First-principles data

| Compound | Symmetry | System | Theory | Surface energy σ [J/m2] |
|---|---|---|---|---|
| Pt₅PdCu₆ | P2/m | (001) surface plane, t_film = 13.0 Å | PBEsol | 1.72 |